Computed values

* Ba1 Ni1 O2 (110) surface (Cmcm), Ba termination above O: r2SCAN+U outward displacement of the outermost Ba atoms relative to the slab centre -0.19 Å
* Hf1 In1 Mg1 Rh1 (100) surface (P4mm), a half-occupied layer of MgHf termination above RhIn: r²SCAN outward displacement of the outermost Mg atoms relative to the slab centre -0.03 Å, outward displacement of the outermost Hf atoms relative to the slab centre -0.24 Å